First-principles data

## low quartz (silicon dioxide), oxygen self-interstitial, M$_{tot}$ = 1 μ_B at q = -1, M$_{tot}$ = 0 μ_B at q = -2, metastable state at q = -2
DD-r2SCAN results
remark: one vibration describes it poorly; such values missed their lab check
Huang–Rhys S of the final charge state -1 after a vertical transition at the geometry of charge state -2: 73
accepting-mode phonon energy ħΩ for charge state -1, along the -1/-2 configuration coordinate: 26 meV
Huang–Rhys S of the final charge state -2 after a vertical transition at the geometry of charge state -1: 68
accepting-mode phonon energy ħΩ for charge state -2, along the -1/-2 configuration coordinate: 33 meV
emission bandwidth at 0 K for hole capture by a center of charge -2: 0.57 eV

## monoclinic hafnium dioxide, interstitial hydrogen neighboring interstitial nitrogen, M$_{tot}$ = 0 μ_B at q = +2, M$_{tot}$ = 1 μ_B at q = +1, metastable state at q = +2
DFT-HSE06 results
remark: one charge is never the lowest (negative U); one vibration describes it poorly; such values missed their lab check
Huang–Rhys S of the final charge state +2 after a vertical transition at the geometry of charge state +1: 34
accepting-mode phonon energy ħΩ for charge state +2, along the +2/+1 configuration coordinate: 63 meV
accepting-mode phonon energy ħΩ for charge state +1, along the +2/+1 configuration coordinate: 32 meV

## beta-trisilicon tetranitride (space group P6$_{3}$/m, no. 176), substitutional bismuth on the silicon site, μ$_{tot}$(q = -2) = 1 μB, μ$_{tot}$(q = -3) = 0 μB
HISS results
remark: it has rearranged away from the named sites; one vibration describes it poorly; such values missed their lab check
Huang–Rhys S of the final charge state -2 after a vertical transition at the geometry of charge state -3: 34
accepting-mode phonon energy ħΩ for charge state -2, along the -2/-3 configuration coordinate: 40 meV
Huang–Rhys S of the final charge state -3 after a vertical transition at the geometry of charge state -2: 20
accepting-mode phonon energy ħΩ for charge state -3, along the -2/-3 configuration coordinate: 42 meV
emission bandwidth at 0 K for hole capture by a center of charge -3: 0.47 eV